{"formula": "Ti2SiN", "sg": "P6_3/mmc", "xc": "HSE06", "DOS within ~0.4 eV of EF [states/eV per atom]": 0.313}
{"formula": "1T-PdSe2", "case": "neutral vacant Pd site, 27-atom cell", "xc": "HSE12s", "DOS within ~0.4 eV of EF [states/eV per atom]": 0.344}
{"formula": "ScRu2Ge2 (scandium ruthenium germanide)", "sg": "I4/mmm", "xc": "r2SCAN+rVV10", "DOS within ~0.4 eV of EF [states/eV per atom]": 0.515}
{"formula": "Mo2V2Se7Te", "sg": "Cm", "xc": "LDA", "DOS within ~0.4 eV of EF [states/eV per atom]": 0.326, "spin polarization around the Fermi energy [%]": -12.31, "largest local magnetic moment (spin contribution) [μ_B]": 1.036}
{"formula": "Co2AuTe4 (cobalt gold telluride)", "sg": "I4_1/amd", "case": "Se substitutional on Te, 1 in 16", "xc": "PBEsol", "DOS within ~0.4 eV of EF [states/eV per atom]": 0.424}
{"formula": "ordered PtS0.25Se0.5Te1.25", "sg": "P3m1", "case": "neutral vacant Pt site (site 2 of 4), 36-atom cell", "xc": "LDA", "remark": "doubtful: the average over energy may be far from the value at the Fermi level itself, and can even change the other way", "DOS within ~0.4 eV of EF [states/eV per atom]": 0.377}
{"formula": "CaPd6As4 (calcium palladium arsenide)", "sg": "P-6m2", "case": "neutral vacant Pd site (11-fold site), 33-atom cell", "xc": "TM", "DOS within ~0.4 eV of EF [states/eV per atom]": 0.529}
{"formula": "CaCu5-type NdPt5", "xc": "PBEsol", "remark": "doubtful", "DOS within ~0.4 eV of EF [states/eV per atom]": 1.608}
{"formula": "Ni2B (nickel boride)", "sg": "I4/mcm", "case": "Al substitutional on B, 25% Al", "xc": "LDA", "remark": "doubtful: the k-mesh, or the interpolation on it, may be too coarse", "DOS within ~0.4 eV of EF [states/eV per atom]": 0.663}
{"formula": "Sc-Co-Ni-Ga compound Sc2CoNiGa10", "sg": "P4/mmm", "xc": "r2SCAN+SOC", "DOS within ~0.4 eV of EF [states/eV per atom]": 0.309}
{"formula": "Zr5CSb3", "sg": "P6_3/mcm", "xc": "r2SCAN+SOC", "DOS within ~0.4 eV of EF [states/eV per atom]": 0.518}
{"formula": "Mn-Pt-Sn compound Mn2Pt9Sn", "sg": "P4/mmm", "case": "vanadium substitutional on Mn, 1 in 4", "xc": "r²SCAN", "DOS within ~0.4 eV of EF [states/eV per atom]": 0.644, "spin polarization around the Fermi energy [%]": 18.94, "total spin moment ms of the cell [μ_B]": 15.79, "largest local magnetic moment (spin contribution) [μ_B]": 4.230}
{"formula": "Y-Zn-Ga compound YZn6Ga2", "sg": "P4/mmm", "xc": "r2SCAN+SOC", "DOS within ~0.4 eV of EF [states/eV per atom]": 0.222}
{"formula": "Ta-Cu-Al compound Ta2CuAl5", "sg": "P4/mmm", "case": "Mn substitutional on Cu, 1 in 4", "xc": "HSE06", "DOS within ~0.4 eV of EF [states/eV per atom]": 0.354, "spin polarization around the Fermi energy [%]": 6.05, "total spin moment ms of the cell [μ_B]": 4.279, "largest local magnetic moment (spin contribution) [μ_B]": 4.141}
{"formula": "La3Pd4Ge4 (lanthanum palladium germanide)", "sg": "C2/m", "case": "Ga substitutional on Ge (5-fold site), 1 in 12", "xc": "HSE06", "DOS within ~0.4 eV of EF [states/eV per atom]": 0.489}
{"formula": "ordered Si0.5Ge0.25Sn0.25", "sg": "Pmm2", "case": "Sb substitutional on Sn (next to 2 Ge and 2 Sn), 1 in 8", "xc": "HSE06", "DOS within ~0.4 eV of EF [states/eV per atom]": 0.170}